- IrSn (P-3m1), Ta at the Sn position (Ta_Sn), 1 in every 18 substituted: optB86b-vdW (remark: doubtful: it includes the strain energy of another functional's geometry) energy of substitution 0.01 eV
- InGaAl₂P₄ (I-4), Ge at the Al position (Ge_Al) (site 2 of 2), 1 in every 10 substituted: PET-OMat-S (machine-learned potential) energy of substitution 1.46 eV
- In₂Ga₆As₅Sb₃ (P3m1), P at the As position (P_As) (site 3 of 5), 1 in every 15 substituted: DFT (r2SCAN) energy of substitution 0.08 eV
- 1T-TiS₂, Co at the Ti position (Co_Ti), 1 in every 9 substituted: DFT (r2SCAN) (remark: doubtful: it includes the strain energy of another functional's geometry) energy of substitution 4.13 eV
- V₂TiMoS₈ (Pmm2), Pb at the vanadium position (Pb_V) (site 2 of 2), 1 in every 4 substituted: HSE06+D3(BJ) energy of substitution 5.99 eV
- Hf₂ZrTi₂S₁₀ (P3m1), In at the Ti position (In_Ti) (site 1 of 2), 1 in every 6 substituted: MACE-MPA-0 (machine-learned potential) (remark: doubtful: it includes the strain energy of another functional's geometry) energy of substitution 3.33 eV
- Pd₅ZnP (P4/mmm), Cl at the P position (Cl_P), 1 in every 4 substituted: PET-OMat-S (machine-learned potential) energy of substitution 3.09 eV
- AgAuGa₂Se₄ (I-4), Na at the Ag position (Na_Ag), 1 in every 5 substituted: r2SCAN+D3(BJ) energy of substitution -1.83 eV
- CaV₂O₆ (C2/m), Ti at the vanadium position (Ti_V), 1 in every 6 substituted: DFT (r2SCAN) (remark: doubtful: it includes the strain energy of another functional's geometry) energy of substitution 0.73 eV
- Zr3Au3Cu2 (P-62m), Sc substituting for Zr, 1 in 9: rev-vdW-DF2 (remark: doubtful: it includes the strain energy of another functional's geometry) energy of substitution -0.51 eV
- Mg₂AgGeTe₄ (I-42m), Ga at the Ge position (Ga_Ge), 1 in every 5 substituted: PET-OMAD-S (machine-learned potential) energy of substitution -1.15 eV
- L12 VCo₃, Ir at the Co position (Ir_Co), 1 in every 24 substituted: hybrid DFT (HSE06) energy of substitution -1.16 eV
- ZnGaNO (Pca2₁), P at the N position (P_N), 1 in every 8 substituted: DFT-LDA (remark: doubtful: it includes the strain energy of another functional's geometry) energy of substitution 2.09 eV
- MgHOF (Pnma), N at the O position (N_O), 1 in every 8 substituted: SevenNet-l3i5+D3(BJ) (machine-learned potential) energy of substitution 5.28 eV
- D019 Fe₃Ga (P6₃/mmc), Pd at the Fe position (Pd_Fe), 1 in every 18 substituted: MACE-MPA-0 (machine-learned potential) energy of substitution -0.21 eV
- MgScNiCu (F-43m), Cd at the Sc position (Cd_Sc), 1 in every 8 substituted: MACE-MPA-0 (machine-learned potential) energy of substitution 1.07 eV
- Ba₂Ga₃Sn₅ (C222), Sb at the Sn position (Sb_Sn) (site 1 of 4), 1 in every 15 substituted: DFT (PBEsol) energy of substitution -0.12 eV
- Cr3Si-type Mo₃Sn, Pb at the Sn position (Pb_Sn), 1 in every 8 substituted: DFT (PBEsol) energy of substitution 1.54 eV
- Ti₅Sn₃ (P6₃/mcm), Bi at the Sn position (Bi_Sn), 1 in every 12 substituted: DFT-LDA (remark: doubtful: it includes the strain energy of another functional's geometry) energy of substitution 0.61 eV
- Li4SeO5 (C2/c), V substituting for Se, 1 in 4: DFT (PBEsol) energy of substitution -4.18 eV
- Pt₂CuAl₃ (P-4m2), Cd at the Al position (Cd_Al) (next to 4 Pt), 1 in every 12 substituted: DFT (PBEsol) energy of substitution 1.33 eV
- LaCu₃Ge₂ (P6₃/mmc), Si at the Ge position (Si_Ge), 1 in every 12 substituted: r2SCAN+D3(BJ)-ATM energy of substitution -0.03 eV
- 6H-BaFeO3 (P63/mmc), B substituting for O (site 1 of 2), 1 in 18: DFT (PBEsol) (remark: doubtful) energy of substitution 1.82 eV
- A15 Mo₃Si, Rh at the Si position (Rh_Si), 1 in every 8 substituted: DFT (PBEsol) energy of substitution 1.37 eV